First-principles data

With DD-r2SCAN, we obtain for a substitutional Au impurity (AuC) in cubic diamond (carbon) (total magnetic moment 2 μB for q = -1 and 1 μB for q = -2) (remark: such barriers missed their lab check, and real ones can be far lower) a Marcus barrier height for electron trapping at the defect with charge -1 of 0.65 eV.
Calculations on the recoil ejection of AlF2 from the surface of rearranged form of amorphous Al2O3 with OH, then modified (added HF: 7.2 per nm²) (kick along the outward normal to the group AlF2 as a whole, which has 1 Al-O and 2 Al-F bonds to the surface and whose Al lies 1.99 Å below the highest atom, 1.11 nm² cell at 0 K) with r2SCAN molecular dynamics (remark: not checked against measurements; may be off, as the trajectory didn't conserve energy well; a learned potential made the glass) yield an estimated asymptotic outward kinetic energy of AlF3 for an initial recoil energy of 11.28 eV of 1.32 eV.
With r2SCAN on PBEsol geometries, we obtain for randomly distributed In_Si substitutional defects in nickel monosilicide (NiSi) (space group Pnma) (defect-to-lattice-site ratio 12.0:100, corresponding to 24% of the silicon positions) (remark: a cell changed shape, which a film might not allow) an approximate relative contribution of nickel to the PDOS at EF of 79 %, an approximate relative contribution of silicon to the PDOS at EF of 13 % and an approximate relative contribution of indium to the PDOS at EF of 9 %.
With RPBE//rev-vdW-DF2, we obtain for the reaction SiHF3* → SiHF2* + F* on Pt(111) (remark: not checked against measurements) a reaction energy for separately adsorbed reactants and products of 1.36 eV.
With harmonic transition-state theory on r2SCAN+rVV10//rev-vdW-DF2, we obtain for the reaction SiH3N(CH3)2* → N(CH3)2* + SiH3* on Si-terminated HfSi(210) (axes b < c < a) (remark: the same calculation in rev-vdW-DF2 missed its lab check on barriers) a log10(k1/s⁻¹), forward step, T = 200 °C of 6.7, a log10(k1/s⁻¹), forward step, T = 300 °C of 7.8, a log10(k1/s⁻¹), forward step, T = 400 °C of 8.6, a log10 of the reverse rate constant in s⁻¹ at 300 °C, per site at unit coverages of 7.6 and a log10 of the probability of reaction per surface impingement from the gas at 300 °C of 0.0.
Calculations on Li substituting for Ta (LiTa) in tritantalum pentanitride (Ta3N5) (space group Cmcm) (substitutional on Wyckoff site 4c, surrounded by 6 nitrogen atoms at a mean 2.08 Å, atoms taken from and returned to the pure elements) with r2SCAN with HSE06 band edges (remark: not checked against measurements) yield a defect formation energy at mid-gap of 5.10 eV and a ground-state defect charge for EF − EV = Eg/2 of 1 e.
With r2SCAN molecular dynamics, we obtain for one impact of a neutral 15 eV Ar atom on clean Si0.5Ge0.5(100) p(2x2) slab with tilted dimers (normal impact, 0.1 Å off the highest Si site, straight-line path 0.10 Å from an Si 0.9 Å beneath the top and 1.97 Å from an Ge 3.1 Å beneath the top, slab temperature 0 K, depth zero at the host's top atom, positive beneath and negative above it) (remark: one trajectory, not a mean) a distance from the projectile to the nearest atom at 1.3 fs of 3.89 Å, a distance from the projectile to the nearest atom at 8.9 fs of 3.31 Å, a distance from the projectile to the nearest atom at 16.6 fs of 2.67 Å, a distance from the projectile to the nearest atom at 24.6 fs of 2.04 Å, a distance from the projectile to the nearest atom at 34.1 fs of 1.64 Å and a distance from the projectile to the nearest atom at 36.2 fs of 1.68 Å.
With unimolecular rate theory on r2SCAN-D4//PBE0-D3(BJ), we obtain for gaseous CHCCHCCO (10 Pa mixed with 100 Pa of N2) (remark: the same calculation in ωB97M-V missed its lab check on main-group rates; faster routes may be missing) a log10(k_max / s⁻¹) for total one-step unimolecular decomposition at 100 °C, with k_max an upper bound of -26.8, a log10(k_max / s⁻¹) for total one-step unimolecular decomposition at 200 °C, with k_max an upper bound of -17.6, a log10(k_max / s⁻¹) for total one-step unimolecular decomposition at 300 °C, with k_max an upper bound of -11.6, a log10(k_max / s⁻¹) for total one-step unimolecular decomposition at 400 °C, with k_max an upper bound of -7.4 and a lower bound on decomposition temperature T_dec, defined by a total one-step unimolecular rate of 0.01 s⁻¹ of 600 °C.
Calculations on hexagonal GaN (P63mc) with Pb substituting for 6.25% of the Ga atoms (2.7×10²¹ cm⁻³) (neutral dopants in a periodic supercell, undoped r2SCAN lattice parameters, without SOC) with TASK on r2SCAN geometries (remark: not checked against measurements) yield a theoretical forbidden energy gap of the dopant-free host of 2.987 eV.
With r2SCAN meta-GGA, we obtain for a pair made of Ga substituting for Si and the Na interstitial (Ga_{Si}–Na_{i}) in low quartz (silicon(IV) oxide) (charge state 0) (remark: such values missed their lab check) an O 1s binding energy shift relative to defect-free bulk in the initial-state approximation (single atom 3.3 Å from the defect centre) of 0.19 eV, an O 1s binding energy shift relative to defect-free bulk in the initial-state approximation (single atom 3.4 Å from the defect centre) of 0.60 eV, an initial-state ΔEB(O 1s), defective minus perfect crystal, for a single atom 3.5 Å from the defect centre (lower signed value of 2 site types there) of 0.46 eV, an initial-state O 1s core-level binding energy shift relative to the pristine crystal for an atom 3.5 Å from the defect center (higher value of 2 inequivalent site types at that distance) of 0.64 eV, a Si 2p binding energy shift relative to defect-free bulk in the initial-state approximation (single atom 3.5 Å from the defect centre) of -0.55 eV and a Si 2p binding energy shift relative to defect-free bulk in the initial-state approximation (single atom 3.9 Å from the defect centre) of -0.54 eV.
Calculations on the V_O+H complex in a-GaZnO with Ga:Zn = 5:1 (mean over sites, EF = E_CBM, vs. ½O2 and ½H2) with r2SCAN meta-GGA (remark: a learned potential made the glass; not checked against measurements; at some sites another trap is over 1 eV lower) yield a defect formation energy E^f[X^q] for q = -1 of 4.64 eV.
With transition-state theory on r2SCAN+rVV10 with RPBE's prefactor, we obtain for one adsorbed Zn atom on an Fe(100) substrate (remark: this method missed its lab check on barriers; the prefactor is assumed, and may be tenfold off) a Γex per path for adatom exchange with a surface atom at 25 °C of 0.010 s⁻¹, a Γex per path for adatom exchange with a surface atom at 100 °C of 9.9 s⁻¹, a Γex per path for adatom exchange with a surface atom at 250 °C of 26000 s⁻¹ and a Γex per path for adatom exchange with a surface atom at 400 °C of 2e+06 s⁻¹.
With HSE06 on r2SCAN+rVV10 geometries, we obtain for P21/c Hf0.5Zr0.5O2 (epitaxially strained to the (101) plane of the polar phase at -2% biaxial strain, in its own lowest-energy orientation, single Hf16Zr16O64 SQS) (remark: not checked against measurements; the monoclinic phase is strongly distorted) an offset of the highest occupied level from that of the polar Pca2_1 film, aligned at the anions of -0.13 eV and a conduction-band-minimum shift from the polar Pca21 film's value, anion-aligned of 0.11 eV.
Calculations on a pair made of As substituting for Ge and Si substituting for Ge (AsGe–SiGe) in tetragonal germanium(IV) oxide (0 charge state, S = 1/2, near-C2v symmetry) with r2SCAN on HSE06 geometries (remark: this charge is never the stable one) yield a combined contribution of all arsenic atoms to the net spin magnetisation of 0.27 electrons, a combined contribution of all germanium atoms to the net spin magnetisation of 0.09 electrons, a combined contribution of all oxygen atoms to the net spin magnetisation of 0.63 electrons and a combined contribution of all silicon atoms to the net spin magnetisation of 0.01 electrons.
Calculations on Fe(C3H4N2)2(H2O)4²⁺ (aq) (octahedral, quintet, ligand bound by 2 ring N, protonated at ring N ×2; ligand, in any protonation state: imidazole) with B3LYP-D4/C-PCM with no outer waters yield a max. harmonic vib. freq. of 3839 cm⁻¹.
With optB88-vdW//rev-vdW-DF2, we obtain for the reaction W((CH3)3CN)2(N(CH3)2)2(g) + 12 O2(g) → W(s) + 12 CO2(g) + 15 H2(g) + 2 N2(g) (remark: this method missed its lab check, putting depositions too far uphill) an electronic energy change of the reaction, ΔE of -41.37 eV, a free energy change of the reaction at 200 °C, 1 bar of each gas of -53.22 eV, a free energy change of the reaction at 300 °C, 1 bar of each gas of -55.12 eV and a free energy change of the reaction at 400 °C, 1 bar of each gas of -57.07 eV.
Calculations on a shorted capacitor of polar (Pca21) Hf0.5Zr0.5O2 (111) between Ru(0001) electrodes (6 cation planes thick, ordered alloy, hcp Ru strained to fit the film, abrupt single-domain model, polarization counted from cubic fluorite, with In in place of all the outermost cations and 1/2 O removed for each outermost cation at its top interface, polarized toward the top interface) with RPBE on r2SCAN+rVV10 geometries (remark: not checked against measurements) yield an electric field across the film thickness (negative when opposing the polarisation) of 6.6 MV/cm.
Calculations on rock salt GaN with Be on 16.7% of the cation sites and Zr on 16.7% of the cation sites (stress-free, one quasi-random Ga32Be8Zr8N48 cell) with r2SCAN+rVV10 (remark: not checked against measurements) yield a cell length a of 4.319 Å.
Calculations on Cl at a vacancy of Nb near Nb on Al's site in triniobium aluminide (Nb3Al) (space group Pm-3n) with PBEsol + defect scattering theory (remark: not checked against measurements; the lattice has imaginary phonons in one or more functionals; may not be converged with the cell's size; may depend on the cell's size) yield a dilute-limit defect resistivity per at.% of 54.8 μΩ cm per at.%.
With r2SCAN+rVV10, we obtain for the etch step *RuO2 + *Cl → RuO2Cl(g) (the Ru is an adatom, and takes Cl from the terrace) on Ru(10-10) with 1.1×10¹⁴ Cl/cm² on its terrace (surface area of 0.92 nm² per cell) (remark: its electronic state is in doubt; r2SCAN+rVV10's magnetism here may be an artefact) a zero-point-energy contribution to the activation barrier of -0.01 eV.
Calculations on a surface Hf atom (bonded to 5 O, and to F of the adsorbate; 0.9 Å below the adsorbate-free surface's top heavy atom; one of 2 alike) beside reacted XeF2 (split into Xe (on Hf) and 2 × F (on Hf)) on clean m-HfO2(001) (0.95 nm⁻² coverage) with HSE06 ΔSCF on r2SCAN+rVV10 geometries (remark: its lab check passed, but had no case like this; the surface is metastable, as it has a lower form; its calibration, in a metal, may not carry over; other products may be lower; less sure for a transition metal in a compound) yield a Hf 4f7/2 binding energy (referenced to the vacuum level of the adsorbate-free surface, calibrated to one measured line) of 21.93 eV.
With LAK on r2SCAN geometries, we obtain for an In atom (bonded to 5 O at 2.07 to 2.20 Å) in a-In-Zn-O (cation ratio In:Zn = 2:1) (undefected host, quenched structure no. 5) (remark: such values missed their lab check, which had only other elements; a learned potential made the glass) a ¹¹⁵In quadrupole coupling C_Q (eQV_zz/h) of 164 MHz.
Calculations on the reaction W-O + NH3 → W-NH2 + H-O of one molecule with one W-O bond in WO3 (amorphous) (at the transition state for a single 1.83 Å bond picked because its product lies low, with 6 O on the attacked W and 2 W on the leaving O at 112° to the bond) with r2SCAN+rVV10 (remark: a learned potential made the glass; other bonds change too; its cells are open ones, with large voids; the attacked bond doesn't fully break) yield a partial charge of the attacked tungsten from Bader analysis of 3.02 e, an AIM charge on the departing oxygen atom of -1.19 e, a net Bader charge on the reacting molecule's N of -1.29 e and a partial charge (Bader) on the transferred H of 0.62 e.
With RPBE//rev-vdW-DF2, we obtain for the reaction SiH4* + F* → SiH3* + HF* on Si-terminated Mo3Si(110) precovered with 17.7 F per nm² (in-plane cell area 1.35 nm²) (remark: the surface itself rearranges; it may split as it lands; the layer rearranges into a higher form than its reference, and a lower one may exist; only an estimate, as no saddle converged) an activation barrier from reactants adsorbed at infinite separation of 2.68 eV.
Calculations on aqueous-phase Si–O bond breaking in the Si(OH)3-OB(OH)2 borosilicate-glass cluster model by HF and H3PO4 (associative mechanism, 3 additional explicit waters, preformed etchant complex at 1 mol/L) with r2SCAN-D4/SMD//B3LYP-D4 (remark: this method missed its lab check; in ωB97M-V/SMD it lies below a neighboring minimum, so is no barrier from that side) yield a Gibbs free energy change at 25 °C from the isolated reactants to the third transition state (transfer of hydrogen) of 2.4 kJ mol⁻¹ and a G(TS4) − G(separated reactants) for Si-O cleavage at 25 °C of 13.1 kJ mol⁻¹.
Calculations on an N atom (bonded to 5 Ta at 2.10 to 2.23 Å; 3.1 Å from the defect's centre; in the electrode's outer plane) at Si on Hf's site (3.0 Å into the amorphous HfO2 from the electrode's outer plane) in a stack of TaN(001)/amorphous HfO2/TaN(001) with an excess of 4.8 O atoms nm⁻² with r2SCAN ΔSCF (remark: atoms' shifts narrowly missed their lab check; one small model of the interface; the stack has a lower, rebuilt form; includes a wider rearrangement of the stack) yield a N 1s CEBE (zero at EF, scale calibrated to one measured line) of 397.69 eV and a N 1s BE shift vs. the mean BE inside the defect-free electrode of -0.33 eV.
Calculations on an O atom (neighbours Ga at 1.98 Å (which has 5 O), Zn at 2.04 Å (4 O), In at 2.11 Å (5 O), Ga at 2.21 Å (5 O)) in amorphous In-Ga-Zn-O (In:Ga:Zn = 2:3:1) (lower-energy rearrangement of defect-free quenched sample 7, with a broadening of 1 eV, photon energies calibrated to the peak measured for ZnO) with LAK with a full core hole on r2SCAN geometries (remark: such values missed their lab check; a learned potential made the glass) yield an O K-edge onset energy (σ = 0.25 Mb) of 531.73 eV, an E_centroid (O K-edge XAS, 528–548 eV) of 538.65 eV, a position of the 1st of 3 absorption peaks at the O K edge of 534.0 eV, an absorption peak position E_peak at the O K edge (peak 2 of 3) of 537.8 eV and an energy of the 3rd of 3 absorption maxima at the oxygen K edge of 539.5 eV.
With ωB97M-V/C-PCM//B3LYP-D4, we obtain for HF2⁻-induced cleavage of the In-O bond in the In(OH)2(H2O)-OGa(OH)2(H2O) cluster model of an In, Ga, Zn or Sn oxide (e.g. IGZO or ITO), in aqueous solution (3 additional explicit water molecules, 1 M etchant, pathway in which the metal first binds the incoming group) (remark: this method missed its lab check; includes the metal's uptake of water; the metal may hold too few waters; forms with a further bridge, which can be much lower, were left out) a ΔG(separated reactants → product complex) at 25 °C of -88.4 kJ mol⁻¹.
Calculations on an ordered monolayer of the aminosilane C10H17NSi (O-H* + R-SiMe2(NMe2) → O-SiMe2R* + HNMe2, R = phenyl) on hydroxylated rutile SnO2(110), with 4.7 terminal OH and 4.7 bridging OH per nm² with optB88-vdW on rev-vdW-DF2 geometries (remark: not checked against measurements; sensitive to the slab's thickness; a small difference, which magnifies errors) yield a reaction energy ΔEr per molecule inserted into the monolayer (from 2.33 to 3.11 molecules/nm², negative if downhill) of 1.0 eV.
Calculations on an O atom (in CHO; bonded to C, and to Zn of the surface) of reacted HCOOH (split into OH (on Zn) and CHO (on O and Zn)) on hydroxylated (0001) surface of wurtzite ZnO with 5.6 bridging OH groups per nm² (0.92 nm⁻² coverage) with HSE06 ΔSCF on r2SCAN+rVV10 geometries (remark: not checked against measurements; the slab has an unscreened polarization field; other products may be lower) yield an O 1s binding energy minus that of O bonded to C in gaseous HCOOH of -3.39 eV.
Calculations on a pair made of a substitutional C impurity and a substitutional C impurity (CGe–CGe) in germanium (Ge) (total magnetic moment 1 μB for q = -1 and 0 μB for q = -2) with r2SCAN meta-GGA (remark: the spin is unsure; the pair isn't bound at some charges; one charge would lose its carrier to a band) yield a ΔQ (-1/-2) of 1.29 amu^½ Å and a maximum atomic displacement between charge states -1 and -2 of 0.15 Å.
With HSE06 hybrid DFT, we obtain for interstitial Si near the interface of SiO2 on Si(001) (model 3) (5.4 Å on the Si side of interface 1, coordinated by 4 Si at charge +2 and by 4 Si at charge -1) (remark: one site in one model; its depth differs with its charge) a total spin magnetisation in charge state +1 of 1 μ_B, a shortest interatomic distance from the Si atom to a bonded neighbor, Si, charge state +1 of 2.413 Å, an atomic charge of Si in the intrinsic atomic orbital basis, charge state +1 of 0.07 e and a Hirshfeld spin moment of the Si atom carrying the most spin, charge state +1 of 0.20 μ_B.